First-principles data

reaction MoH2Cp2(g) + 5 N2H4(g) → Mo(s) + 10 HCN(g) + 11 H2(g) by rev-vdW-DF2 (remark: this method missed its lab check, putting depositions too far uphill) → electronic energy of reaction 10.83 eV, reaction free energy at 200 °C with each gas at 1 bar -2.22 eV, reaction free energy at 300 °C with each gas at 1 bar -4.34 eV, reaction free energy at 400 °C with each gas at 1 bar -6.49 eV
the reaction Rh(acac)(cod)(g) + 67/2 H2O2(g) → Rh(s) + 13 CO2(g) + 43 H2O(g), acac: acetylacetonate, cod: 1,5-cyclooctadiene by r2SCAN+rVV10//rev-vdW-DF2 (remark: this method missed its lab check, putting depositions too far uphill) → electronic energy of reaction -106.55 eV, reaction free energy at 200 °C with each gas at 1 bar -121.51 eV, reaction free energy at 300 °C with each gas at 1 bar -124.45 eV, reaction free energy at 400 °C with each gas at 1 bar -127.32 eV
IrF6(g) + 3/2 CH3OH(g) → Ir(s) + 3/2 CO(g) + 6 HF(g) by r2SCAN+rVV10//rev-vdW-DF2 (remark: this method missed its lab check, putting depositions too far uphill) → electronic energy of reaction -3.21 eV, reaction free energy at 200 °C with each gas at 1 bar -6.86 eV, reaction free energy at 300 °C with each gas at 1 bar -7.55 eV, reaction free energy at 400 °C with each gas at 1 bar -8.25 eV
reaction Ru(dmbd)(CO)3(g) → Ru(s) + dmbd(g) + 3 CO(g), dmbd: 2,3-dimethylbutadiene by optB88-vdW//rev-vdW-DF2 (remark: this method missed its lab check, putting depositions too far uphill) → electronic energy of reaction 2.77 eV, reaction free energy at 200 °C with each gas at 1 bar 0.46 eV, reaction free energy at 300 °C with each gas at 1 bar 0.02 eV, reaction free energy at 400 °C with each gas at 1 bar -0.41 eV